With HSE06 + spin-orbit coupling, we obtain for electron carriers in alpha-BaAl2Ge2 a Seebeck coefficient at 600 K (doping 1e+18 per cm³) of -25 μV/K, a Seebeck coefficient at 600 K (doping 1e+19 per cm³) of -30 μV/K, a Seebeck coefficient at 600 K (doping 1e+20 per cm³) of -66 μV/K and a Seebeck coefficient at 600 K (doping 1e+21 per cm³) of -31 μV/K.
Calculations on holes in Ag1 Bi1 Cr2 O8 in I-4, tetragonal with r²SCAN + spin-orbit coupling (remark: The undoped crystal's own electrons and holes change the coefficient by 10 μV/K or more up to 10¹⁹ per cm³ at 900 K, and the second set's often at heavier doping and lower temperature too. Those values hang on the gap, and on giving electrons and holes the same relaxation time. r2SCAN usually makes a gap too narrow. HSE06 gives these bands a gap of 2.28 eV; The holes are so heavy that they may hop rather than move in bands, which the calculation assumes) yield a Seebeck coefficient at 600 K (doping 1e+18 per cm³) of 826 μV/K, a Seebeck coefficient at 600 K (doping 1e+19 per cm³) of 628 μV/K, a Seebeck coefficient at 600 K (doping 1e+20 per cm³) of 429 μV/K and a Seebeck coefficient at 600 K (doping 1e+21 per cm³) of 232 μV/K.
Calculations on electrons in CuPSe in Pnma with r²SCAN + spin-orbit coupling (remark: The undoped crystal's own electrons and holes change the coefficient by 10 μV/K or more up to 10²¹ per cm³ at 300 K, up to 10²¹ at 600 K and up to 10²¹ at 900 K, and the second set's often at heavier doping and lower temperature too. Those values hang on the overlap, and on giving electrons and holes the same relaxation time. r2SCAN can close a real gap) yield a Seebeck coefficient at 600 K (doping 1e+18 per cm³) of -20 μV/K, a Seebeck coefficient at 600 K (doping 1e+19 per cm³) of -21 μV/K, a Seebeck coefficient at 600 K (doping 1e+20 per cm³) of -24 μV/K and a Seebeck coefficient at 600 K (doping 1e+21 per cm³) of -42 μV/K.
With HSE06 + spin-orbit coupling, we obtain for holes in Ag2Si2O5 in Pbcn a Seebeck coefficient at 600 K (doping 1e+18 per cm³) of 770 μV/K, a Seebeck coefficient at 600 K (doping 1e+19 per cm³) of 572 μV/K, a Seebeck coefficient at 600 K (doping 1e+20 per cm³) of 374 μV/K and a Seebeck coefficient at 600 K (doping 1e+21 per cm³) of 180 μV/K.